Computed values

[transition-state theory with Eckart tunneling on ωB97M-V//ωB97X-D3(BJ)] gas-phase oxidative-addition pathway from Mo(C6H6)(CO)2 + CH3CH2I to Mo(C2H5)(C6H6)I(CO)2 (remark: this method missed its lab check on rates; may be far slower at low pressure; backside and radical paths weren't searched): log10 of the reaction probability per collision (100 °C, high-pressure limit) = -10.2, log10 of the reaction probability per collision (200 °C, high-pressure limit) = -9.4, log10 of the reaction probability per collision (300 °C, high-pressure limit) = -8.8, log10 of the reaction probability per collision (400 °C, high-pressure limit) = -8.3
[transition-state theory with Eckart tunneling on ωB97M-V//ωB97X-D3(BJ)] gas-phase ligand-exchange reaction CoCl2 + SiH2I2 → CoClI + SiH2ClI (remark: not checked against measurements): log10 of the reaction probability per collision (100 °C, high-pressure limit) = -6.9, log10 of the reaction probability per collision (200 °C, high-pressure limit) = -6.5, log10 of the reaction probability per collision (300 °C, high-pressure limit) = -6.1, log10 of the reaction probability per collision (400 °C, high-pressure limit) = -5.9
[transition-state theory with Eckart tunneling on ωB97M-V//ωB97X-D3(BJ)] protonolysis reaction Ta(NH2)2Br3(g) + NH3(g) → Ta(NH2)3Br2(g) + HBr(g) (remark: this method missed its lab check on rates): log10 of the reaction probability per collision (100 °C, high-pressure limit) = -8.9, log10 of the reaction probability per collision (200 °C, high-pressure limit) = -8.0, log10 of the reaction probability per collision (300 °C, high-pressure limit) = -7.4, log10 of the reaction probability per collision (400 °C, high-pressure limit) = -6.9
[transition-state theory with Eckart tunneling on ωB97M-V//ωB97X-D3(BJ)] gas-phase silylation MoH2(EtCp)2 + SiH4 → MoH2(EtCp)(SiH3) + EtCpH, EtCpH: 1-ethylcyclopentadiene (remark: not checked against measurements; part of the path wasn't followed, so the barrier may be higher; needs a change of spin, so may be far slower): log10 of the reaction probability per collision (100 °C, singlet path, high-pressure limit) = -31.3, log10 of the reaction probability per collision (200 °C, singlet path, high-pressure limit) = -24.2, log10 of the reaction probability per collision (300 °C, singlet path, high-pressure limit) = -20.5, log10 of the reaction probability per collision (400 °C, singlet path, high-pressure limit) = -18.0